DFT results

1. ZB gallium arsenide, Mg<sub>Ga</sub>-V<sub>As</sub> pair, charge +1, spin 1/2, about C3v symmetry, nucleus: As with 4 Ga at 2.43 to 2.49 Å, 2.43 Å from the atom with the most spin, mean of 3 alike: r2SCAN on HSE06 geometries (remark: this charge is never the stable one; not fully relaxed; the isotropic part lacks core polarization; in a test radical the isotropic part was over 25% off the all-electron value) ⁷⁵As isotropic hyperfine coupling constant a<sub>iso</sub> 2.83 MHz, ⁷⁵As anisotropic HFCC (A∥ − A<sub>iso</sub>)/2 6.42 MHz